Simulation summary

Calculations on tetrakis(dimethylamido)hafnium adsorbed on aminated monoclinic HfO2(001), with 3.8 bridging NH2 and 3.8 bridging OH per nm² (1.06 nm² cell) with r2SCAN+rVV10 (remark: not checked against measurements; crowded by its periodic images; the slab has a lower form) yield a molecular adsorption energy (negative if bound) of -1.55 eV.